Simulation summary

With HSE06, we obtain for a near-interface Si vacancy in Si3N4/Si(001) (2.5 Å from interface 1 into the Si, bonded to 4 Si atoms) (remark: one site in one model; the carrier is trapped on other atoms nearby; its rebonding leaves an atom further out short of a bond; this method missed its lab check) an isotropic Si-29 hyperfine coupling of the atom with the most spin (charge state -1) of -470.3 MHz.

With DD-r2SCAN, we obtain for the oxygen vacancy in cubic CeO2 (μ_tot(q = +2) = 0 μB, μ_tot(q = +1) = 1 μB) (remark: such barriers missed their lab check, and real ones can be far lower) a classical capture barrier from the configuration-coordinate curves (hole capture at charge +1) of 1.62 eV.

Calculations on an O atom (bonded to 2 Ga and 1 Zn; 2.88 Å from the defect) at an O vacancy holding one H (charge +1; as H on metal; the missing O was bonded to 2 Ga and 1 Zn; nearest metals Ga at 1.5 Å, Ga at 2.1 Å, Zn at 2.3 Å, Ga at 3.3 Å and Ga at 3.4 Å) in amorphous Ga-Zn-O with Ga:Zn = 1:1 with r2SCAN (remark: such values missed their lab check; a learned potential made the glass) yield a quadrupole coupling C_Q of ¹⁷O of 5.57 MHz and a field-gradient asymmetry η of 0.24.

Calculations on gaseous GaCl(NMe2) (name: chloro(dimethylamido)gallium) with B2GP-PLYP-D3(BJ)//ωB97X-D3(BJ) (remark: not checked against measurements; the ion is at best metastable) yield an adiabatic ionization energy of 7.18 eV.